Computed values

a-SiO2 with a surface OH coverage of 4.1 per nm², (1,3-cyclohexadiene)(p-cymene)ruthenium adsorbed on a full inhibitor layer of (dimethylamino)trimethylsilane (bound by SiMe3(NMe2) + H* → SiC3H9* + C2H7N; 2.8 per nm²), 1.45 nm² surface unit cell, gas-phase pressure of 10 Pa; transition-state theory on r2SCAN+rVV10 (remark: not checked against measurements; one patch of a glass that a learned potential made; the slab has a lower form; with estimated vibrations); log10(θ) at adsorption-desorption equilibrium for the intact molecule, 250 °C, reactions ignored -9.3
non-crystalline Si3N4 with 4.3 surface NH2 and 4.3 surface NH per square nanometer, reaction N-H* + MoO2Cl2 → N-MoO2Cl* + HCl at a full inhibitor layer of CF3C2H4SH (bound by CF3C2H4SH + NH2* → C3H4SF3* + NH3; 3.4 per nm²), less one molecule per cell,, A = 1.16 nm² per cell; optB88-vdW//r2SCAN+rVV10 (remark: not checked against measurements; its edge-sharing tetrahedra may be unusually reactive; one patch of a glass that a learned potential made; the reference layer relaxed to a lower form; the slab has a lower form); ΔE, separated reactants → adsorbed products -0.05 eV; ΔE_rxn (separated reactants → separated products) 0.48 eV
gas-phase dissociative electron attachment e⁻ + TiCpMe3 → TiMe3 + Cp⁻; PBE0-D3(BJ)//ωB97X-D3(BJ) (remark: not checked against measurements); thermochemical threshold at 0 K 1.92 eV
gaseous NiCl(NH2), name: amidochloronickel; B2GP-PLYP-D3(BJ)//ωB97X-D3(BJ) (remark: not checked against measurements; a ground state's spin is unsure); adiabatic ionization energy (AIE) 9.48 eV
AlN, interstitial H atom, M_tot = 0 μ_B at q = +1, M_tot = 1 μ_B at q = 0, metastable state at q = +1; HSE06 (remark: one charge is never the lowest (negative U); from an extrapolated curve; such values missed their lab check); Franck–Condon shift dFC in charge state 0, from the geometry of charge state +1 2.60 eV
CF4 adsorbed on freestanding monolayer h-BN, undissociated, 0.74 molecules/nm²; r2SCAN+rVV10; deformation energy of the surface 0.00 eV; deformation energy of the adsorbate 0.00 eV; interaction energy between the deformed adsorbate and the deformed surface -0.21 eV; adsorption energy contribution from nonlocal vdW correlation -0.14 eV; change in zero-point energy upon adsorption 0.01 eV; highest-frequency harmonic mode of the adsorbate 1239 cm^-1
the gas-phase dissociative electron attachment e⁻ + GeBr2I → GeBrI⁻ + Br; B2GP-PLYP-D3(BJ)//ωB97X-D3(BJ) (remark: not checked against measurements); thermochemical threshold at 0 K -0.12 eV
amorphous HfO2 surface at a coverage of 6.7 OH per nm², Al atom (bonded to 2 C and Cl, and to O of the surface) of intact adsorbed AlMe2Cl, θ = 0.84 nm⁻²; r2SCAN ΔSCF on r2SCAN+rVV10 geometries (remark: not checked against measurements; one small patch, and a learned potential made the glass); ΔBE(Al 2p3/2) vs. Al bonded to 2 C and Cl in AlMe2Cl(g) -2.98 eV; initial-state part of the Al 2p3/2 shift (relative to Al bonded to 2 C and Cl in gaseous AlMe2Cl) -1.82 eV; final-state (screening) part of the Al 2p3/2 shift (relative to Al bonded to 2 C and Cl in gaseous AlMe2Cl) -1.16 eV
gas-phase ion-pair formation e⁻ + In(allyl)2 → In(allyl)⁺ + allyl⁻ + e⁻; CCSD(T)//ωB97X-D3(BJ) (remark: not checked against measurements); thermochemical threshold at 0 K 6.78 eV
elementary step Al(CH3)Cl2* → AlCl2* + CH3* on NiAl(110) with mixed Al/Ni termination; harmonic transition-state theory on optB88-vdW//rev-vdW-DF2 (remark: the same calculation in rev-vdW-DF2 missed its lab check on barriers); lg(k_fwd/s⁻¹) at 200 °C 4.8; lg(k_fwd/s⁻¹) at 300 °C 6.2; lg(k_fwd/s⁻¹) at 400 °C 7.1; log₁₀(k_−1/s⁻¹), reverse step, per site with θ = 1 for each reacting adsorbate, T = 300 °C 11.4; log₁₀ of the surface reaction probability per collision from the gas phase at 300 °C 0.0
α-Al2O3, Fe dopant on an Al site, M_tot = 2 μ_B at q = +1, M_tot = 3 μ_B at q = 0, metastable state at q = 0; DD-r2SCAN (remark: a lower electronic state was found; such values missed their lab check); Franck–Condon shift dFC in charge state +1, from the geometry of charge state 0 1.30 eV; Huang–Rhys factor in charge state +1, starting from the geometry of charge state 0 17; ħΩ (charge +1, +1/0 configuration coordinate) 68 meV; Franck–Condon shift dFC in charge state 0, from the geometry of charge state +1 1.49 eV; Huang–Rhys factor in charge state 0, starting from the geometry of charge state +1 19; ħΩ (charge 0, +1/0 configuration coordinate) 69 meV
Ti2CN (I41/amd), H trapped at a vacancy of C, H next to 6 Ti, one N atom moved from its own site to a site of C; r2SCAN (remark: rough, from a coarse k-mesh); relaxation volume 0.1 Å3
SiC (P63mc), Hf on Si's site at the stacking fault (4,1) on (0001), 4H polytype, Zhdanov numbers counted towards the Si face, charge 0, relative to its cubic site in the bulk; r2SCAN (VASP) (remark: not checked against measurements); E_site at d = 0.3 Å from the fault center (cation-face side, cubic layer) 0.205 eV; segregation energy E_seg (negative if favorable) in locally cubic stacking, 2.2 Å from the fault center on the anion-face side 0.214 eV; segregation energy in a hexagonally stacked layer 2.8 Å from the fault centre towards the cation face 0.200 eV; segregation energy E_seg (negative if favorable) in locally cubic stacking, 4.7 Å from the fault center on the anion-face side 0.009 eV; segregation energy in a hexagonally stacked layer 10.4 Å from the fault centre towards the cation face 0.231 eV
F adatom on the Rh(111) surface with an initial B areal density of 23.8 nm⁻², in-plane cell area 1.01 nm²; rev-vdW-DF2 (remark: this method missed its lab check on clean surfaces; the surface itself rearranges; the layer has a lower arrangement that the search missed); adsorption energy E_ads (negative = bound) -6.04 eV; change in adsorption energy relative to the clean surface (positive = weaker binding) -2.27 eV
amorphous phase of InGaZnO4 (3 K/ps quench), In atom (bonded to 5 O; 2.83 Å from the defect) at an O vacancy holding one H (charge -1; as H on metal; the missing O was bonded to 2 Ga and 2 Zn; nearest metals Zn at 1.3 Å, Zn at 1.6 Å, Ga at 2.3 Å, In at 2.8 Å and Ga at 3.2 Å); r2SCAN (remark: such values missed their lab check, which had only other elements; a learned potential made the glass; it may ionize in a larger cell; metals trap two of the electrons, and in HSE06 such forms are almost never as stable as charge +1; the sign means little, as η is near 1); nuclear quadrupole interaction constant C_Q(¹¹⁵In) -143 MHz; electric field gradient asymmetry parameter 0.99
amorphous 3:1:2 indium-gallium-zinc oxide, Zn atom (bonded to 4 O; to 5 O without the defect; 2.52 Å from the defect) at interstitial H (charge +1; as a hydroxyl; nearest metals In at 2.5 Å, Zn at 2.5 Å, Zn at 2.5 Å, Ga at 2.7 Å and Ga at 3.0 Å); r2SCAN (remark: such values missed their lab check; a learned potential made the glass); ⁶⁷Zn quadrupolar coupling constant C_Q 15.2 MHz; electric field gradient asymmetry parameter 0.32
Hf0.5Zr0.5O2 (monoclinic, P21/c), on a (101) polar-phase template at +3% epitaxial strain, in its own energetically favored orientation, one Hf16Zr16O64 quasirandom configuration; LDA (remark: not checked against measurements); one third of the trace of the static dielectric tensor at fixed strain 18.7; static permittivity normal to the film (at fixed strain, with its long axis at about 45° to the film's normal, its twofold axis in the film's plane and the normal within its obtuse angle) 19.9; mean electronic dielectric constant 5.27; smallest principal component of the clamped static dielectric tensor 15.8; intermediate principal static dielectric constant (strain-clamped) 19.0; largest principal static relative permittivity ε^S 21.2
B segregant at the Σ3 (112)[1-10] STGB in bcc Mo, one segregated atom for every 0.73 nm² of boundary; PBEsol (remark: only its sign in r2SCAN was checked against measurements); Rice-Wang strengthening energy per solute atom (positive = strengthening, negative = embrittling), solute in its most stable site on either fracture surface -0.92 eV
gaseous GeH3(SiMe3), name: (trimethylsilyl)germane; ωB97M-V//ωB97X-D3(BJ); Ge(4p) character of the hole left by vertical ionisation 37 %; Si(3p) character of the hole left by vertical ionisation 24 %; H(1s) character of the hole left by vertical ionisation 17 %; C(2p) character of the hole left by vertical ionisation 14 %; RMS radius of the orbital vacated by vertical ionization 2.0 angstrom
reaction Al(CH3CH(CH2)CH3)(Me-amd)* → Al(Me-amd)* + CH3CH(CH2)CH3* on Al-terminated RuAl(100), Me-amd: N,N'-dimethylacetamidinate; harmonic transition-state theory on rev-vdW-DF2 (remark: this method missed its lab check on barriers; the barrier may be far too high, as the path may not begin at the reactant's lowest pose); lg(k_fwd/s⁻¹) at 200 °C 1.7; lg(k_fwd/s⁻¹) at 300 °C 3.9; lg(k_fwd/s⁻¹) at 400 °C 5.5; log₁₀(k_−1/s⁻¹), reverse step, per site with θ = 1 for each reacting adsorbate, T = 300 °C 6.1
gas-phase oxygen transfer Ru(tmm)(CO)2 + N2O → RuO(tmm)(CO)2 + N2, tmm: trimethylenemethane; ωB97M-V//ωB97X-D3(BJ) (remark: this method missed its lab check on transition metals' reaction enthalpies; a species has a lower, rearranged form); 298 K reaction enthalpy -90.9 kJ/mol; Gibbs free energy change for the reaction at 100 °C and 1 bar -94.6 kJ/mol; Gibbs free energy change for the reaction at 200 °C and 1 bar -95.8 kJ/mol; Gibbs free energy change for the reaction at 300 °C and 1 bar -97.0 kJ/mol; Gibbs free energy change for the reaction at 400 °C and 1 bar -98.4 kJ/mol
H overlayer of adatoms on Al-terminated Al3Ti(110), in-plane cell area 1.4 nm²; RPBE//rev-vdW-DF2 (remark: not checked against measurements; the surface itself rearranges); integral formation energy per adsorbate at 23.6 nm⁻², referred to gaseous H2 0.07 eV
Ir(CH2CHCH2)* + O* -> Ir(CH2CCH2)* + OH* on Ir (211); r2SCAN+rVV10//rev-vdW-DF2 (remark: this method puts whole depositions too far uphill); ΔE_rxn (species adsorbed separately) 0.06 eV
a-In-Zn-O (cation ratio In:Zn = 1:1), H atom (neighbours In at 1.86 Å (which has 5 O), In at 2.21 Å (4 O); nearest O at 2.59 and 2.79 Å) at an O vacancy holding one H (charge +1; as H on metal; the missing O was bonded to 4 In; nearest metals In at 2.1 Å, In at 2.2 Å, In at 2.8 Å, Zn at 3.2 Å and In at 3.2 Å); LAK on r2SCAN geometries (remark: such values missed their lab check, which had only other elements; a learned potential made the glass; includes a lasting rearrangement of the glass); nuclear quadrupole coupling constant C_Q of ²H 0.036 MHz; electric field gradient asymmetry parameter 0.50